the (010) surface of antipolar orthorhombic (Pbca) ZrO2 (long axis a, bare, lowest termination found) was studied in r²SCAN+rVV10 (remark: not checked against measurements), where its surface energy equals 1.98 J/m². Within r²SCAN+rVV10, the (110) surface of α-PbO2-type (Pbcn) SnO2 (bare, lowest termination found) (remark: not checked against measurements) is found to have a surface energy of 1.72 J/m². the (110) surface of polar orthorhombic (Pca21) HfO2 (polar axis c, with water at a chemical potential of -1.5 eV from a free molecule's energy at 0 K, lowest termination found) was studied in r²SCAN+rVV10 (remark: this method missed its lab check), where its surface energy equals 1.53 J/m². Within r²SCAN+rVV10, the monoclinic Hf0.5Zr0.5O2 (P21/c) (001) surface (with water at a chemical potential of -1.0 eV from a free molecule's energy at 0 K, lowest termination found) (remark: this method missed its lab check) is found to have a surface energy of 1.16 J/m². the (10-10) surface of wurtzite (P63mc) AlN (bare, lowest termination found) was studied in r²SCAN+rVV10 (remark: not checked against measurements), where its surface energy equals 2.64 J/m². Within r²SCAN+rVV10, the (100) surface of cubic (fluorite, Fm-3m) CeO2 (with water at a chemical potential of -1.0 eV from a free molecule's energy at 0 K, lowest termination found) (remark: this method missed its lab check) is found to have a surface energy of 1.09 J/m². Within r²SCAN+rVV10, the (100) surface of rock salt (Fm-3m) MgO (with water at a chemical potential of -1.5 eV from a free molecule's energy at 0 K, lowest termination found) (remark: not checked against measurements) is found to have a surface energy of 1.28 J/m² and a water coverage of 0 H2O per nm². the (01-12) surface of α (corundum, R-3c) Al2O3 (with water at a chemical potential of -1.5 eV from a free molecule's energy at 0 K, lowest termination found) was studied in r²SCAN+rVV10 (remark: this method missed its lab check), where its surface energy equals 1.71 J/m². Within r²SCAN+rVV10, the (100) surface of brookite (Pbca) TiO2 (long axis a, bare, lowest termination found) (remark: not checked against measurements) is found to have a surface energy of 1.37 J/m².